Calculated properties

HSE06 + Boltzmann transport with a constant mean free path predicts that CaPdSn (Pnma) (r2SCAN-relaxed structure, b < a < c) (remark: not checked against measurements) has a [ρ(B) − ρ(0)]/ρ(0) (orbital, B ⊥ J, mean of three axes, Bλ = 100 T nm) of 1.6 %, a [ρ(B) − ρ(0)]/ρ(0) (orbital, B ⊥ J, mean of three axes, Bλ = 1000 T nm) of 36 %, a longitudinal orbital magnetoresistance Δρ/ρ at Bℓ = 100 T nm, averaged over three axes of 0.63 % and a longitudinal orbital magnetoresistance Δρ/ρ at Bℓ = 1000 T nm, averaged over three axes of 13 %.

rev-vdW-DF2 predicts that an ordered monolayer of the thiol C11H24OS (R-SH → RS* + ½ H2, R = 11-hydroxyundecyl) on bare Cu(111) (3.64 molecules per nm², 1 per cell) (remark: this kind of calculation missed its lab check; without the metal adatoms that real thiolates bind; such changes were mostly too negative) has a coating-induced work function change of -1.20 eV.